DFT results

1. Li₄Sr₄AsP₃ (Pm): PET-OMAD-S (machine-learned potential) ΔE_f -1.02 eV atom⁻¹
2. Sc₅Al₃ (I4/mmm): DFT (PBEsol) ΔE_f -0.35 eV atom⁻¹
3. Ru₇Co₃ (P6̄m2): r²SCAN-L (remark: doubtful: it includes the strain energy of another functional's geometry) ΔE_f 0.12 eV atom⁻¹
4. In3S4 (Cmmm): HSE06 hybrid DFT (remark: doubtful: it includes the strain energy of another functional's geometry) ΔE_f -0.58 eV atom⁻¹
5. CaSn2Ge2O9 (C2): HSE06 hybrid DFT ΔE_f -1.84 eV atom⁻¹
6. Na₂Li₂CaBi₂ (R3̄m): AM05 (remark: doubtful: it includes the strain energy of another functional's geometry) ΔE_f -0.56 eV atom⁻¹
7. HgZn₂SSe₂ (Cm): HSE06 hybrid DFT ΔE_f -0.69 eV atom⁻¹
8. Mg₂CdN₂ (I4/mmm): DFT-LDA (remark: doubtful: it includes the strain energy of another functional's geometry) ΔE_f -0.54 eV atom⁻¹